DFT results

Compound; Space group; Case; Theory; Remark; Result
amorphous SiO2 with 4.1 OH per nm²; -; "band of the Si-O stretch of OH bonded to Si (the lower in wavenumber of 2 such; 2 modes per cell) at the reacting site after the step O-H* + Si(nPr)(OMe)3 → O-Si(OMe)3* + C3H8, 1.5 nm² cell"; r²SCAN+rVV10; "such values missed their lab check in r2SCAN+rVV10; one small patch, and a learned potential made the glass; the product may have lower forms"; intensity-weighted average harmonic wavenumber 940 cm-1
2H-AlN; -; C incorporated on the N sublattice neighboring Sc incorporated on the Al sublattice (CN–ScAl), charge +3, C1 symmetry, local vibrational mode: the only one, mainly a stretch of N-C; HSE06 at r²SCAN's lattice; -; ν_harm 1239 cm-1
wurtzite GaN; P63mc; Be on Ga's site next to S on N's site, charge 0, Cs symmetry, local vibrational mode: the 2nd highest of 5, in a phonon gap; PBEsol at r²SCAN's lattice; its lab check passed, but had no case like this; ν_harm 445 cm-1
monoclinic HfO2; -; S incorporated on the O sublattice neighboring Ti incorporated on the Hf sublattice (SO–TiHf), charge +4, at a 3-fold site of O, C1 symmetry, local vibrational mode: the highest of 2, mainly a stretch of O-S; HSE06 at r²SCAN's lattice; its lab check passed, but had no case like this; ν_harm 966 cm-1
alpha-Al2O3; R-3c; N on O's site next to a vacancy of Al, charge -3, C1 symmetry, local vibrational mode: the only one; RPBE at r²SCAN's lattice; "its lab check passed, but had no case like this; may lie within the host's longitudinal optical band"; ν_harm 927 cm-1
monoclinic ZrO2; -; Ge incorporated on the Zr sublattice neighboring an O self-interstitial (Ge_Zr–O_i), charge +2, at a 3-fold site of O, C1 symmetry, local vibrational mode: the 2nd highest of 2, mainly a stretch of O-O; RPBE at r²SCAN's lattice; "its lab check passed, but had no case like this; may lie within the host's longitudinal optical band"; ν_harm 790 cm-1
pristine Mo(110) slab; -; "band of the wag of CH2 bonded to two Mo and N (mixed with the rock of CH3 bonded to N; one mode per cell) at the reacting site after the step NMe2* → MeN=CH2* + H* (earlier: NMe2 is adsorbed alone), simulation cell of 1.1 nm²"; rev-vdW-DF2; "such values missed their lab check in r2SCAN+rVV10; the product may have lower forms"; ν̃_harm 1175 cm-1
4H-SiC; P63mc; Si on C's site next to Ti on Si's site, 4H polytype, charge +3, Cs symmetry, local vibrational mode: the 3rd highest of 6, mostly of atoms other than the defect's Si, in a phonon gap; RPBE at r²SCAN's lattice; "its lab check passed, but had no case like this; the ground state's spin is unsure"; ν_harm 677 cm-1
NH2/NH-terminated amorphous Si3N4 (4.3 NH2/nm², 4.3 NH/nm²); -; band of the antisymmetric N-H stretch of weakly hydrogen-bonded NH2 bonded to Hf and Si (one mode per cell) at the reacting site after the step N-H* + HfCl4 → N-HfCl3* + HCl, simulation cell of 1.2 nm²; GGA-PBEsol; "such values missed their lab check in r2SCAN+rVV10; one small patch, and a learned potential made the glass; the product may have lower forms"; ν̃_harm 3443 cm-1
Si (001) (2×1 phase, H-capped elsewhere); -; band of the antisymmetric Ge-H stretch of GeH2 bonded to two Ge (one mode per cell) at the reacting site after the step Ge2H6(g) → Ge2H5* + H* (at the two atoms of one dimer (bare Ge and bare Ge)), simulation cell of 2.4 nm²; rev-vdW-DF2; the product may have lower forms; ν̃_harm 2038 cm-1
bare Ge(100), with buckled dimers (p(2×2)); -; "band of the antisymmetric deformation of CH3 bonded to N (mixed with the antisymmetric deformation of CH3 bonded to C; scissor of CH2 bonded to C and N; 7 modes per cell) at the reacting site after the step Hf(NEtMe)4 → Hf(NEtMe)3* + NEtMe*, 1.3 nm² cell"; r²SCAN+rVV10; the product may have lower forms; "intensity-weighted average harmonic wavenumber 1472 cm-1; harmonic wavenumber ν̃ of the deuterated analogue (D instead of H) 1058 cm-1"
a-InGaZnO4 surface at a coverage of 6.9 OH/nm²; -; "band of the O-H stretch of weakly hydrogen-bonded OH bonded to Ga and In (one mode per cell) at the reacting site after the step O-H* + O-Si(SiCl3)Cl2* → (O)2Si(SiCl3)Cl* + HCl (earlier: Si2Cl6 binds at O-H and loses Cl as HCl; SiCl3 = trichlorosilyl), simulation cell of 1.2 nm²"; GGA-PBEsol; "such values missed their lab check in r2SCAN+rVV10; one small patch, and a learned potential made the glass; another conformer than in r2SCAN+rVV10; the product may have lower forms"; ν̃_harm 3628 cm-1
zinc-blende SiGe; -; P incorporated on the Ge sublattice neighboring P incorporated on the Si sublattice (PGe–PSi), an ordered alloy, charge +1, C3v symmetry, local vibrational mode: the only one, 2-fold degenerate; HSE06 at r²SCAN's lattice; -; harmonic wavenumber for a supercell of 64 lattice sites with single-k-point sampling 448 cm-1
bare Ir(111); -; "band of the antisymmetric Ru-C stretch of CH bonded to two C and Ru (mixed with the skeletal bend at CH bonded to two C and Ru; the higher in wavenumber of 2 such; 3 modes per cell) at the reacting site after the step Ru(EtCp)2 → C14H17Ru* + H* (Ru(EtCp)2 dissociates at a C-H bond of an ethyl's CH3), 1.0 nm² cell"; rev-vdW-DF2; "such values missed their lab check in r2SCAN+rVV10; the product may have lower forms"; intensity-weighted average harmonic wavenumber 439 cm-1
ZB GaAs; -; Si incorporated on the As sublattice neighboring Li in an interstitial position (Si_As–Li_i), charge 0, C3v symmetry, local vibrational mode: the highest of 4, shared by the defect's Si and Li; r²SCAN; -; "ν_harm 451 cm-1; harmonic wavenumber for a supercell of 64 lattice sites with single-k-point sampling 458 cm-1; vibrational frequency in the harmonic approximation with lithium-6 rather than lithium-7 in the defect centre 466 cm-1; harmonic frequency with the defect's ²⁸Si replaced by ³⁰Si 443 cm-1"
2H-WSe2; P63/mmc; P incorporated on the Se sublattice neighboring Re incorporated on the W sublattice (PSe–ReW), 2H polytype, at the measured lattice, charge 0, Cs symmetry, local vibrational mode: the highest of 3; r²SCAN; -; ν_harm 387 cm-1